[PET-OMat-S (machine-learned potential)] tetragonal VGeSi (P4/nmm): ΔEf = -0.24 eV atom⁻¹
[DFT-r2SCAN] IrO2 (P42/mnm), at 9 GPa: mean density of states in a window of roughly ±0.2 eV centred on EF = 0.450 states/eV per atom
[DFT-PBEsol] CuAl2-type AgIn2, -0.5% (001) biaxial strain: mean density of states in a window of roughly ±0.2 eV centred on EF = 0.394 states/eV per atom, direction-averaged Drude plasma frequency = 8.166 eV, ħω_p,ab = 8.318 eV, Drude plasma energy ħω_p along the c axis = 7.854 eV, directionally averaged resistivity–mean free path product = 9.272 10⁻¹⁶ Ω m², bulk resistivity × MFP, basal plane = 9.025 10⁻¹⁶ Ω m²
[DFT-r2SCAN] hexagonal VTaCN (P-6m2): ΔEf = -0.83 eV atom⁻¹